Simulation summary

Calculations on the 180-degree domain wall lying in (110) in ferroelectric Pca21 Zr0.75Hf0.25O2 (with the tetragonal pattern reversed and the polar layers in register, cations ordered with one Hf in each 12-atom cell) with r²SCAN (remark: not checked against measurements) yield an E_DW of 167 mJ/m², a barrier for the whole wall to move one step with oxygen crossing the cation plane of 58.1 mJ/m² and a ΔP across the wall, with O crossing the cation plane of 136.4 μC/cm2. With optB88-vdW//rev-vdW-DF2, we obtain for adsorbed NH3 + adsorbed F → adsorbed NH2 + adsorbed HF on Si-terminated tetragonal MoSi2(112) (remark: not checked against measurements) an energy change of the surface reaction, each species adsorbed on its own of 1.38 eV. Calculations on the surface reaction CH3C(CH3)CH3(ads) → CH3C(CH2)CH3(ads) + H(ads) on the Mo/N-terminated (001) plane of β-Mo2N with harmonic transition-state theory on r2SCAN+rVV10//rev-vdW-DF2 (remark: the same calculation in rev-vdW-DF2 missed its lab check on barriers) yield a decadic logarithm of the forward rate coefficient in s⁻¹ at 200 °C of 9.8, a decadic logarithm of the forward rate coefficient in s⁻¹ at 300 °C of 10.4, a decadic logarithm of the forward rate coefficient in s⁻¹ at 400 °C of 10.9 and a log10 of the reverse rate coefficient in s⁻¹ per surface site at 300 °C, for unit coverages of the reacting species of 5.8. With ωB97M-V/SMD//B3LYP-D4, we obtain for the aqueous cleavage of the Ge-Si bond of GeH-Si at a corner of a ten-atom cage cut from silicon and capped with H, as on a (111) face, with Si elsewhere (a cluster model of SiGe) by OH⁻ (1 M etchant, +3 explicit H2O, direct reaction, no adduct formed) (remark: this method missed its lab check; ωB97M-V's barriers for Ge and SiGe are far above those from measured etch rates) a ΔG‡ at 25 °C (maximum rise in G from the reactants or any prior minimum) of 128.3 kJ mol⁻¹, a log10(k_Eyring/s⁻¹) per bond at 25 °C with 1 mol/L etchant of -9.7 and a log_10 of the per-bond second-order Eyring rate constant (M⁻¹ s⁻¹) at 25 °C in the dilute limit of -9.7.